Calculated properties

BaBi2O4 in C2/m was studied in r2SCAN+rVV10, where its E_form equals -1.88 eV/atom.